{"compound": "amorphous SiO2 with 4.1×10¹⁴ OH/cm²", "system": "tricarbonyl(2,3-dimethylbutadiene)ruthenium adsorbed on a full inhibitor layer of bis(dimethylamino)dimethylsilane (bound by SiMe2(NMe2)2 + H* → SiC4H12N* + C2H7N; 2.1 per nm²), in-plane cell area 1.45 nm²", "method": "r2SCAN+rVV10", "remark": "one patch of a glass that a learned potential made; the slab has a lower form", "shortest intermolecular H···H contact (molecule to inhibitor) [Å]": 2.21, "height of the precursor Ru atom above the topmost heavy atom of the undisturbed layer [Å]": 1.4, "Bader charge of the adsorbate [e]": -0.01}
{"compound": "aqueous ionization of [Pb(NO3)(H2O)4]⁺ to [Pb(NO3)(OH)(H2O)2] and H⁺ accompanied by H2O loss", "system": "ligand, in any protonation state: nitrate", "method": "LC-ωPBE-D3(BJ)/SMD//B3LYP-D4 with no outer waters and a literature proton hydration energy", "remark": "the same calculation in ωB97M-V/SMD missed its lab check; the method's mean absolute error on like measurements is 4.1 log units", "pK_a at 25 °C": 5.6}
{"compound": "MFM capacitor at V = 0 (film: Pca21 Hf0.5Zr0.5O2 (001), both electrodes: Mo (110))", "system": "8 cation planes thick, ordered alloy, bcc Mo strained to fit the film, abrupt single-domain model, polarization counted from cubic fluorite, with 1/2 O removed for each outermost cation at its top interface, polarized toward the top interface", "method": "r2SCAN+rVV10", "remark": "not checked against measurements", "out-of-plane E-field in the film (negative if depolarizing) [MV/cm]": -3.5}
{"compound": "Bi-doped polar orthorhombic Hf0.5Zr0.5O2 (Pca2₁) with Bi on 18.8% of cation sites and charge-compensating vacancies on 4.69% of O sites", "system": "stress-free, Hf13Zr13Bi6O61 SQS supercell, one configuration", "method": "r2SCAN+rVV10", "mean qB(Bi) [e]": 1.99, "mean qB(Hf) [e]": 2.73, "mean qB(Zr) [e]": 2.68, "mean qB(O) [e]": -1.35}